H_i point defect near the interface of a-Al$_2$O$_3$ on a-SiO$_2$, on the a-SiO$_2$ side, 5.1 Å from interface 1, bonds: 1 O at charge +1, 1 Si at charge -1, Fermi level at the valence band maximum of a-Al$_2$O$_3$, chemical potential from H$_2$ molecules by DFT-r2SCAN (remark: one site in one model; not checked against measurements) => formation energy (charge 0) 2.27 eV